First-principles data

- hydroxylated α-quartz SiO2(0001) with 9.7 geminal silanols per nm², etch step (*O)2SiF(OH) + HF(g) + NH3(g) → (*O)SiF2(OH) + *OH + NH3(g) (HF breaking the Si-O back bond, with NH3 as the proton's relay), simulation cell with a 1.44 nm² cross-section parallel to the surface: transition-state theory on ωB97M-V//r2SCAN+rVV10 (remark: r2SCAN+rVV10 missed its lab check on barriers) log10 k_ads→TS (s⁻¹) at 25 °C, adsorbed state as reactant -5.8, log10 k_ads→TS (s⁻¹) at 250 °C, adsorbed state as reactant 2.1, log10 k_ads→TS (s⁻¹) at 600 °C, adsorbed state as reactant 6.3